Simulation summary

Within r²SCAN, tetragonal Sn3PbF12 in P4/mmm (remark: doubtful: the cell and its end members may not have kept one structure) is found to have an energy of mixing from SnF3 and PbF3 in the Fm-3m structure of -21.74 meV/atom.